Simulation summary

With HSE06, we obtain for Ta substituting for Hf in HfTi3Al2 (P-3m1) (1 in 6) (remark: doubtful: it includes the strain energy of another functional's geometry) an energy of substitution of 0.01 eV.

Calculations on Hf substituting for Sr (11-fold site) in Sr6PtBi2 (P-62m) (1 in 18) with r2SCAN yield an energy of substitution of 2.56 eV.

Calculations on substitutional antimony on the phosphorus site (next to 3 Al and 1 In) in Al3As2InP2 (P1) (1/12 substitution) with PBEsol+D3(BJ) (remark: doubtful: it includes the strain energy of another functional's geometry) yield an energy of substitution of 0.95 eV.

With r2SCAN, we obtain for substitutional aluminum on the boron site (site 3 of 3) in B3Hf2 (Cmcm) (1/30 substitution) an energy of substitution of 2.44 eV.

With HSE06, we obtain for Os substituting for Fe (site 1 of 5) in Fe11Si (C2/m) (1 in 33) (remark: doubtful: it includes the strain energy of another functional's geometry) an energy of substitution of 0.14 eV.

Calculations on substitutional selenium on the antimony site in HgNaPbSb (F-43m) (1/8 substitution) with HSE06 yield an energy of substitution of -0.59 eV.

With HSE06, we obtain for Au substituting for Si in Fe5Si3 (P63/mcm) (1 in 12) an energy of substitution of 1.22 eV.

With PET-OMat-S+D3(BJ) (machine-learned potential), we obtain for substitutional antimony on the silicon site in CdLi2O4Si (Pmn21) (1/4 substitution) an energy of substitution of 6.15 eV.

With HSE06, we obtain for C substituting for N (site 1 of 2) in Zr4N3 (P-1) (1 in 12) an energy of substitution of 1.46 eV.

Calculations on Mn substituting for Ni in Sc3Ni2Ga (P4/mmm) (1 in 8) with TM (remark: doubtful: it includes the strain energy of another functional's geometry) yield an energy of substitution of 1.06 eV.

With PET-OMAD-S (machine-learned potential), we obtain for substitutional germanium on the lead site (site 2 of 2) in O3PbTi (C2/c) (1/8 substitution) an energy of substitution of 0.08 eV.

With LDA, we obtain for Al substituting for Ga in Y4GaTeSe2 (P2/m) (1 in 4) (remark: doubtful: it includes the strain energy of another functional's geometry) an energy of substitution of 0.92 eV.

With PBEsol, we obtain for substitutional lead on the strontium site in O8Sr6Ta (Fm-3m) (1/12 substitution) an energy of substitution of 2.52 eV.

Calculations on substitutional selenium on the oxygen site (site 1 of 8) in HfNb2O8Ti (Pm) (1/16 substitution) with HSE06 yield an energy of substitution of 2.66 eV.

Calculations on substitutional lutetium on the scandium site in AlAuLiSc (F-43m) (1/8 substitution) with r2SCAN yield an energy of substitution of 0.21 eV.

With r²SCAN+SOC, we obtain for substitutional bismuth on the germanium site (5-fold site) in Ge3Ni2Zr (I4/mmm) (1/12 substitution) an energy of substitution of 2.07 eV.

With r2SCAN, we obtain for substitutional cadmium on the titanium site in tetragonal O3SrTi (1/8 substitution) an energy of substitution of 10.76 eV.

With rev-vdW-DF2, we obtain for substitutional cadmium on the tin site (site 1 of 2) in FeMn2Sn3 (Cmmm) (1/18 substitution) (remark: doubtful: it includes the strain energy of another functional's geometry) an energy of substitution of 1.13 eV.

With r2SCAN, we obtain for S substituting for O in La5Si3O (Fmmm) (1 in 4) (remark: doubtful: two programs disagree under PBEsol) an energy of substitution of 2.89 eV.

With PBEsol, we obtain for substitutional magnesium on the bismuth site in Bi2O6Sr (P-31m) (1/6 substitution) an energy of substitution of 1.63 eV.

Calculations on substitutional gold on the zinc site in AsBa2F2SbZn2 (P4mm) (1/8 substitution) with HSE06 (remark: doubtful: it includes the strain energy of another functional's geometry) yield an energy of substitution of 0.63 eV.

Calculations on substitutional oxygen on the nitrogen site (site 3 of 3) in Hf5N6Nb (P-6m2) (1/24 substitution) with SOGGA (remark: doubtful: it includes the strain energy of another functional's geometry) yield an energy of substitution of -0.85 eV.

With optB88-vdW, we obtain for Ge substituting for Al (next to 4 Al, 4 Nb and 4 Ti) in Ti3NbMoAl3 (P4mm) (1 in 12) (remark: doubtful: it includes the strain energy of another functional's geometry) an energy of substitution of -0.50 eV.

With PBEsol, we obtain for substitutional tantalum on the hafnium site in GaHfPt (P-62c) (1/12 substitution) an energy of substitution of 1.33 eV.

Calculations on substitutional hafnium on the niobium site in C4NbTa4Ti3 (P3m1) (1/4 substitution) with HSE06 (remark: doubtful: it includes the strain energy of another functional's geometry) yield an energy of substitution of 0.16 eV.

Calculations on substitutional scandium on the yttrium site (site 2 of 4) in NiPdY6 (Pmc21) (1/24 substitution) with HSE06 yield an energy of substitution of 0.14 eV.

Calculations on Sc substituting for Y in LaY2In9 (P4/mmm) (1 in 4) with r2SCAN yield an energy of substitution of 0.60 eV.

Calculations on Pd substituting for Rh in PuRh2 (Fd-3m) (1 in 16) with PBEsol yield an energy of substitution of 0.00 eV.

Calculations on substitutional lanthanum on the hafnium site (15-fold site) in Hf5Si3 (P-31m) (1/30 substitution) with vdW-DF3-opt2 (remark: doubtful: it includes the strain energy of another functional's geometry) yield an energy of substitution of 1.30 eV.

With PBEsol, we obtain for substitutional copper on the gallium site in GaGeLa (P3m1) (1/8 substitution) an energy of substitution of 0.10 eV.

Calculations on substitutional cadmium on the antimony site in P3Pd4SbSr2 (P-4m2) (1/4 substitution) with r²SCAN+SOC yield an energy of substitution of 0.24 eV.

With SevenNet-0 (machine-learned potential), we obtain for substitutional lead on the magnesium site (5-fold site) in Mg5Si3 (I4/mcm) (1/40 substitution) an energy of substitution of 0.53 eV.